Simulation summary

| crystal | space group | case | measured | functional | remark | result |
|---|---|---|---|---|---|---|
| zinc chromite | I4<sub>1</sub>/amd | F substituting for O (F<sub>O</sub>), 1 in 16 | - | TPSS | doubtful: the moment doesn't fit the electron count, so bands are partly filled on this k-mesh | net spin magnetic moment per cell 0.890 μ_B; max. atomic spin moment m<sub>s</sub> 3.075 μ_B |
| LuAP | R32 | - | - | MACE-MPA-0 (machine-learned potential) | - | volume per atom 11.1 A^3/atom |
| B1 lithium fluoride | - | (001) slab, 5.9 Å film | LiF (Fm-3m): ionisation energy = 12.3 eV (approximate; called work function, vacuum level to valence band top) | HSE06+D3(BJ) | - | ionization potential (IP) 9.30 eV |
| ZrPdSn | F-43m | neutral O at an interstitial site (O<sub>i</sub>), 24-atom cell, from the pure elements | - | PBE | - | formation enthalpy -1.05 eV |
| LaRu3Si2 | P6/mmm | - | - | PBEsol | doubtful | density of states within about 0.4 eV of the Fermi energy 0.852 states/eV per atom |
| SiGe | Imm2 | As substituting for Ge, under +1.2% of biaxial strain in the (110) plane, 1 in 16 | - | PBE | doubtful: it includes the strain energy of another functional's geometry | energy of substitution 0.66 eV |
| ordered ZnS<sub>0.5</sub>Se<sub>0.5</sub> | R3m | (11-20) slab, 7.9 Å film | - | HSE06 | - | theoretical minimum direct band gap 3.191 eV |
| FeCoB<sub>2</sub> | Amm2 | (010) slab, 8.6 Å film | - | PBE | - | density of states within about 0.2 eV of the Fermi energy 0.807 states/eV per atom; spin polarization near the Fermi level -53.27 %; max. atomic spin moment m<sub>s</sub> 2.071 μ_B |
| Al<sub>12</sub>Ag<sub>3</sub>Au | Im-3m | - | - | EAM (force field) | - | K<sub>0</sub> 94 GPa |
| TiMoSe<sub>4</sub> | Pmma | 2D sheet, 1 layer | - | PBE+D3(BJ) | - | density of states within about 0.2 eV of the Fermi energy 0.548 states/eV per atom |
| w-aluminum nitride | - | (10-10) slab, 13.5 Å film | bulk AlN (P63mc): band gap = 6.0 eV (direct) | r2SCAN+D3(BJ) | - | theoretical band gap 3.18 eV |
| MnCoNi2 | F-43m | (110) surface, 7.9 Å film | - | PBEsol | - | theoretical band gap 0.00 eV |
| MgZnSe2 | P63mc | (10-10) surface, 3.6 Å film | - | PBE | - | ionization potential (IP) 5.96 eV |
| CsCl-type MnPd | - | (110) slab, 13.0 Å film | - | r2SCAN | not the ground state; doubtful: it includes the strain energy of another functional's geometry | surface energy 1.37 J/m² |
| AgCuAu3Sn3 | Pm | neutral Au vacancy (site 3 of 3), 32-atom cell | - | PBEsol | - | density of states within about 0.4 eV of the Fermi energy 0.433 states/eV per atom |
| chromium mononitride | I4/mmm | O substituting for N (O<sub>N</sub>), 1 in 16 | - | r2SCAN+rVV10 | doubtful | density of states within about 0.4 eV of the Fermi energy 0.113 states/eV per atom |